[r²SCANh] NaAl3P2S2 (space group No. 115): calculated Eg^dir = 2.98 eV, calculated density = 2.19 g/cm^3, formation energy ΔEcp relative to the most competing phases = 41 meV atom⁻¹
[r²SCAN+rVV10] Li2CoCl4 (space group Cmmm): calculated Eg^dir = 1.44 eV
[r²SCAN] KAgO2 (space group No. 63): calculated Eg^dir = 1.70 eV
[HSE] CaZrSe2 (space group P63/mmc): calculated Eg^dir = 0.98 eV
[r²SCAN+rVV10] K2Ge2TeO8 (space group No. 12): calculated Eg^dir = 2.68 eV
[HSE] Ir2MoO6 (space group No. 149): calculated Eg^dir = 1.38 eV
[r²SCANh] Ruddlesden-Popper SrGd2Al2O7: calculated Eg^dir = 5.36 eV, calculated density = 7.00 g/cm^3, formation energy ΔEcp relative to the most competing phases = -19 meV atom⁻¹
[r²SCAN] K4LiAlO4 (space group No. 23): calculated Eg^dir = 4.27 eV
[HSE] PbFCl-type EuBrF: calculated Eg^dir = 3.28 eV
[GGA-PBE] LiMnF3 (space group No. 52): calculated Eg^dir = 2.85 eV
[HSE] Li3FeN2 (space group No. 72): calculated Eg^dir = 3.38 eV, calculated density = 3.11 g/cm^3
[r²SCANh] ordered W0.5Mo0.5F3 (space group No. 123): calculated Eg^dir = 2.89 eV, calculated density = 4.80 g/cm^3
[HSE] alpha-TiNI: calculated Eg^dir = 0.43 eV
[HSE] BiHgO2Br (space group No. 15): calculated Eg^dir = 2.93 eV
[r²SCANh] LaCu3Se3 (space group R-3): calculated Eg^dir = 2.09 eV, calculated density = 6.32 g/cm^3
[HSE] LiAsO3 (space group No. 70): calculated Eg^dir = 5.38 eV